First-principles data

LuEu4Mo2B7 (space group Cmmm) was studied in PBE+U, where its magnetic moment per atom equals 2.0 μ_B/atom.